{"compound": "the reaction SiCl3F* → SiCl2F* + Cl* on Si-terminated HfSi(210) (axes b < c < a)", "method": "rev-vdW-DF2", "remark": "the saddle is mainly another motion than the bond's breaking", "d(Si–Cl) at the transition state for the bond being cleaved [angstrom]": 2.09, "rigid-slab imaginary frequency at the first-order saddle point, given as a positive number [cm⁻¹]": 86, "net QTAIM charge on the adsorbate in the transition state [e]": -0.28, "zero-point energy contribution to the forward activation barrier [eV]": -0.02}
{"compound": "the reaction SiH2Cl2* → SiH2Cl* + Cl* on Ni/Si-terminated NiSi(111) precovered with 2.6 PF3 per nm²", "system": "1.16 nm² cell", "method": "rev-vdW-DF2", "remark": "the saddle is mainly another motion than the bond's breaking", "d(Si–Cl) at the transition state for the bond being cleaved [angstrom]": 2.07, "rigid-slab imaginary frequency at the first-order saddle point, given as a positive number [cm⁻¹]": 127, "net QTAIM charge on the adsorbate in the transition state [e]": -0.05, "zero-point energy contribution to the forward activation barrier [eV]": -0.03}
{"compound": "*SiClCH3 → *SiCH3 + *Cl on the Si/Ti-terminated Ti5Si3(0001) facet", "method": "rev-vdW-DF2", "remark": "the program warned about an electronic state; the barrier may be too low, as DFT didn't follow the whole path; the saddle is mainly another motion than the bond's breaking", "d(Si–Cl) at the transition state for the bond being cleaved [angstrom]": 3.06, "rigid-slab imaginary frequency at the first-order saddle point, given as a positive number [cm⁻¹]": 37, "net QTAIM charge on the adsorbate in the transition state [e]": -1.02, "zero-point energy contribution to the forward activation barrier [eV]": -0.01}